DFT results

Calculations on the reaction [C4H10O3P]* + Ru(dmbd)(CO)3 → [C4H10O3P]Ru(dmbd)(CO)2* + CO (Ru(dmbd)(CO)3 = tricarbonyl(2,3-dimethylbutadiene)ruthenium) at a full inhibitor layer of butylphosphonic acid (bound by BuPO3H2 + OH* → PC4H10O3* + H2O; 3.4 per nm²), less one molecule per cell, on a-SiO$_{2}$ with a surface OH coverage of 4.1 per nm² (1.45 nm² surface unit cell) with r2SCAN+rVV10 (remark: not checked against measurements; a higher saddle may lie on the way; an unconfirmed saddle; one patch of a glass that a learned potential made; the reference layer relaxed to a lower form; the slab has a lower form) yield an energy of the transition state with respect to the separated reactants of 0.91 eV and an activation energy from the adsorbed state of 1.73 eV.
Calculations on the reaction N-[C2H6ClSi]* + Ru(EtCp)2 → N-Ru(EtCp)* + [C2H6ClSi]EtCp (Ru(EtCp)2 = bis(ethylcyclopentadienyl)ruthenium) at a full inhibitor layer of dichlorodimethylsilane (bound by SiMe2Cl2 + H* → SiC2H6Cl* + HCl; 2.6 per nm²) on amorphous Si$_{3}$N$_{4}$ with 4.3×10¹⁴ cm⁻² NH$_{2}$ and 4.3×10¹⁴ cm⁻² NH (1.16 nm² surface unit cell) with r2SCAN+rVV10 (remark: not checked against measurements; from a constrained structure, not a true saddle; its edge-sharing tetrahedra may be unusually reactive; one patch of a glass that a learned potential made; the slab has a lower form) yield an energy of the transition state with respect to the separated reactants of 5.40 eV and an activation energy from the adsorbed state of 6.21 eV.
Calculations on the reaction [C6H13S]* + HfCp(NMe2)3 → NMe2* + [C6H13S]Hf(C5H5)(NMe2)2 (HfCp(NMe2)3 = (cyclopentadienyl)tris(dimethylamido)hafnium) at a full inhibitor layer of hexanethiol (bound by HexSH → C6H13S* + ½ H2; 5.7 per nm²), less one molecule per cell, on bare Ru(0001) surface (1.57 nm² surface unit cell) with r2SCAN+rVV10 (remark: not checked against measurements; from a constrained structure, not a true saddle) yield an energy of the transition state with respect to the separated reactants of 5.10 eV and an activation energy from the adsorbed state of 5.82 eV.